Computed values

## GaAl3P4 (gallium aluminum phosphide) [P-43m, no. 215], Ir incorporated on the Ga sublattice, atomically ordered alloy
HSE06 results
emission width at 300 K (electron capture at charge +1): 0.28 eV

## MgZnO2 (magnesium zinc oxide) [Pmc21, no. 26], Ce incorporated on the Mg sublattice, atomically ordered alloy
HSE06 results
remark: not checked against measurements
emission width at 300 K (electron capture at charge +2): 0.73 eV

## cubic lanthanum(III) oxide, interstitial Ta
HSE06 results
remark: a lower state may be missing; an unsure finite-size correction; a charge may not be stable; this method missed its lab check on levels
emission width at 300 K (hole capture at charge +4): 0.70 eV

## cubic perovskite strontium titanium oxide, interstitial Pd
HSE06 results
remark: a lower state may be missing; this method missed its lab check on levels
emission width at 300 K (hole capture at charge +1): 0.74 eV